First-principles data

DFT-HSE06 predicts that TiNb2AlC2 (space group P6_3/mmc, #194) has an incompressibility of 211 GPa. DFT-PBEsol predicts that Sr5Pt2Sn (space group I4/mcm, #140) has an incompressibility of 35 GPa. DFT-PBEsol gives Li3ClI2 (space group Imm2, #44) an incompressibility of 19 GPa. DFT-HSE06 predicts that VIr3Ga2 (space group P4/mmm, #123) (at p = 5 GPa) has an incompressibility of 295 GPa. PET-MAD-S 1.6 (machine-learned potential) gives In4TeS3 (space group P2_1, #4) an incompressibility of 26 GPa. optB88-vdW predicts that NiAs-type IrSn (space group P63/mmc) has an incompressibility of 158 GPa. PET-OMat-S (machine-learned potential) predicts that Cu2CrSiSe4 (space group I-42m, #121) has an incompressibility of 60 GPa. PET-OMAD-S (machine-learned potential) gives Li2HgSiSeTe3 (space group P1, #1) an incompressibility of 17 GPa. DFT-PBEsol predicts that W2IrPt (space group Pmmm, #47) has an incompressibility of 345 GPa. DFT-r2SCAN predicts that Nb5Ni2 (space group I4/mmm) (on the lattice of Nb5Pd2) has an incompressibility of 138 GPa. DFT-PBEsol predicts that CaZn2O3 (space group I-4m2) has an incompressibility of 117 GPa. DFT (LDA) gives SnSO3 (space group P2_1/m, #11) (remark: doubtful: the cell is unstable against strain in DFT) an incompressibility of 75 GPa. DFT-PBEsol gives Hf2W (space group C2/m, #12) an incompressibility of 147 GPa. DFT-PBEsol gives CoAg3 (space group Pm-3m, #221) an incompressibility of 130 GPa. PET-MAD-S 1.6+D3(BJ) (machine-learned potential) gives GeBi6Te10 (space group R-3m) an incompressibility of 30 GPa. DFT-HSE06 predicts that LaPtAs (space group I4_1md, #109) has an incompressibility of 115 GPa.